{"formula": "Cu2O3Si(1 1 0) surface", "sg": "Cmc21", "xc": "DFT (r2SCAN)", "surface formation energy [J m-2]": 0.60}
{"formula": "AlPd2(1 1 0) surface", "sg": "Fm-3m", "xc": "DFT-PBEsol", "surface formation energy [J m-2]": 1.59}
{"formula": "Mg2CdAs2", "sg": "I41/acd", "case": "(112) surface", "xc": "DFT (r2SCAN)", "surface formation energy [J m-2]": 0.47}
{"formula": "Cs4PoRb4(1 0 0) surface", "sg": "I4/m", "xc": "DFT (r2SCAN)", "surface formation energy [J m-2]": 0.08}
{"formula": "aluminum oxyfluoride (AlOF)", "sg": "Pmn21", "case": "(0 1 0) slab", "xc": "DFT (r2SCAN)", "surface formation energy [J m-2]": 0.51}
{"formula": "ordered BeTe0.5Se0.5(1 0 2) surface", "sg": "I-42d", "xc": "r2SCAN+rVV10", "surface formation energy [J m-2]": 0.62}
{"formula": "Mn2Al8C5", "sg": "R-3m", "case": "(01-12) surface", "xc": "DFT (r2SCAN)", "surface formation energy [J m-2]": 1.42}
{"formula": "SSe5(1 0 1) surface", "sg": "P2/c", "xc": "r2SCAN+rVV10", "surface formation energy [J m-2]": 0.19}
{"formula": "orthorhombic zinc silicon nitride(2 1 0) surface", "xc": "DFT (r2SCAN)", "remark": "may be polar", "surface formation energy [J m-2]": 2.31}
{"formula": "Cu2Te4TiZn(1 0 0) surface", "sg": "P-42m", "xc": "DFT (r2SCAN)", "surface formation energy [J m-2]": 0.37}
{"formula": "rocksalt gallium arsenide(3 1 1) surface", "sg": "Fm-3m", "xc": "DFT (r2SCAN)", "surface formation energy [J m-2]": 0.19, "expt.": "GaAs (zinc-blende, F-43m): surface energy 0.86 J/m² ((110) face)"}
{"formula": "BBr3Mo8S16(0001) surface", "sg": "P-3", "xc": "r2SCAN+rVV10", "surface formation energy [J m-2]": 0.13}